First-principles data

According to LDA, CdI2-type zirconium(IV) selenide has a volume per atom of 23 Å3/atom.